DFT results

Crystal  Space group  System  Method  Ratio of the maximum n-type power factor along the best axis to the worst-axis power factor at the same carrier concentration (AMSET, 300 K)  Peak n-type ZT at 300 K with an assumed lattice thermal conductivity  CBM deformation potential E_def [eV]  Clamped-ion permittivity ε∞ used for AMSET transport calculations  ε_static as supplied to AMSET  Effective polar optical phonon energy [meV]
Nd2O2(O2)  C2/m, No. 12  temperature: 300, carriers: electrons, doping: 19  r²SCAN  3.0  0.33  1.0  4.1  13.0  59